At the binary-encounter-Bethe (BEB) theory on Hartree-Fock orbitals with an ωB97M-V threshold level, gaseous Rh(acac)(CO) (name: (acetylacetonato)(carbonyl)rhodium) (remark: not checked against measurements; Hartree-Fock's electronic state may differ from DFT's) shows a 8 eV total electron ionisation (EI) cross-section of 0.0612 Å², a 10 eV total electron ionisation (EI) cross-section of 0.534 Å², a 12 eV total electron ionisation (EI) cross-section of 1.38 Å², a 15 eV total electron ionisation (EI) cross-section of 3.05 Å², a 20 eV total electron ionisation (EI) cross-section of 7.04 Å² and a 30 eV total electron ionisation (EI) cross-section of 13.8 Å².
According to rev-vdW-DF2, PFO(a) → PF(a) + O(a) on the Mo(110) facet has a breaking O-P bond distance at the TS of 1.97 Å, an abs(ν_imag) at the TS, rigid slab of 227 1/cm, a Q_ads^TS (Bader, net) of -1.20 e and a ΔZPE‡ (forward) of -0.04 eV.